| crystal | symmetry | system | theory | density of electronic states g(E) within roughly 0.4 eV on either side of the Fermi level [states/eV per atom] | spin polarization around the Fermi energy [%] | maximum local spin moment [μ_B] | energy relative to the unstrained structure [meV per atom] | shearing stress [GPa] |
|---|---|---|---|---|---|---|---|---|
| CoTi$_8$Zn$_3$ | P4/mmm | [110]–[001] shear strain: +1.5% | PBEsol | 0.897 | -0.48 | 0.374 | 1.017 | 1.476 |